Calculated properties

N1 Sc4 Se3 (Cmmm)
functional: r²SCAN+D3(BJ)
enthalpy of formation: -1.9 eV atom⁻¹

Ga1 O1 Sc2 Zr1 (P4/mmm)
functional: r²SCAN
enthalpy of formation: -1.5 eV atom⁻¹

As5 B1 Ga2 In2 (I-4m2)
functional: PBEsol
enthalpy of formation: 0.0 eV atom⁻¹

ordered RhCd0.5Zn1.5 (Cmmm)
functional: r²SCAN
enthalpy of formation: -0.3 eV atom⁻¹

ordered Hf0.5Ti0.5Si (Amm2)
functional: HSE06
enthalpy of formation: -0.8 eV atom⁻¹

SrMgHfPt2 (I-4m2)
functional: optB86b-vdW
enthalpy of formation: -0.8 eV atom⁻¹

ordered ZnSe0.125Te0.875 (P-4m2)
functional: r²SCAN
enthalpy of formation: -0.6 eV atom⁻¹

Al1 Cu2 Ni2 (I4/mmm)
functional: MS0
remark: doubtful: it includes the strain energy of another functional's geometry
enthalpy of formation: -0.3 eV atom⁻¹

Au5 Ge1 In1 (P4/mmm)
functional: r²SCAN
enthalpy of formation: 0.0 eV atom⁻¹

MgCaRh2Ge2 (P4mm)
functional: MS1
remark: doubtful: it includes the strain energy of another functional's geometry
enthalpy of formation: -0.7 eV atom⁻¹

Heusler TiFe2Sn (Fm-3m)
functional: SCAN
enthalpy of formation: -0.2 eV atom⁻¹

Ge1 Li2 S1 Se2 (Imm2)
functional: r²SCAN
enthalpy of formation: -0.9 eV atom⁻¹